First-principles data

niobium dioxyfluoride (NbO2F) [Cc] by r2SCAN → clamped-ion permittivity ε_∞ computed with the r2SCAN functional 4.26
InZnAc2 [Fm-3m] by r2SCAN → density 8.05 g/cm3, energy relative to competing phases 40 meV atom⁻¹, crystal binding energy relative to isolated atoms 3.13 eV/atom, density of states at the Fermi level 0.91 per eV per atom
AuYTe2 [Cm], (010) surface plane by r2SCAN → E_surf 0.5 J/m^2
bcc Y [Im-3m] by r²SCAN+rVV10 → E_f 0.1 eV/atom